Computed values

compound & case & functional & remark & net s spin on the atom (in its PAW sphere) [electrons] & net p spin on the atom (in its PAW sphere) [electrons] \\
\hline
amorphous InGaZnO$_4$ (a-InGaZnO$_4$) & O atom (neighbours Zn at 1.94 Å (which has 3 O), Zn at 1.98 Å (4 O), Zn at 2.01 Å (3 O), Zn at 2.04 Å (5 O); 2.34 Å from the defect) at an O vacancy (charge +1; the missing O was bonded to 1 In, 1 Ga and 2 Zn; nearest metals Zn at 1.6 Å, Ga at 1.9 Å, Zn at 2.3 Å, In at 3.0 Å and Ga at 3.2 Å) & DFT-r2SCAN & a learned potential made the glass; the structure isn't a minimum in HSE06; this form is never the stable one in HSE06 & 0.008 & 0.043 \\